Calculated properties

- OH- and H-passivated Si(100)-2×1 (one of each per dimer, OH lining one side of the row and H the other), C atom (in a molecule with no bond to the surface; bonded to 2 H, O and C) of intact adsorbed SiMe3(OEt), coverage 0.85 per nm²: r2SCAN+rVV10 (remark: the surface is metastable, as it has a lower form) d_C-H 1.09 Å, d_C-O 1.44 Å, carbon–carbon bond length 1.51 Å, vertical position with respect to the top non-H surface atom prior to adsorption 2.1 Å